Formula  Space group  Theory  Shear modulus (Hill average) [GPa]  Young's modulus (Hill average) [GPa]  Elastic constant C11 [GPa]  Elastic constant C12 [GPa]  Elastic constant C13 [GPa]  Elastic constant C33 [GPa]
Co2AgGe4  R-3m  PET-OMat-S (machine-learned potential)  41.76  110.5  160.4  86.05  63.32  192.4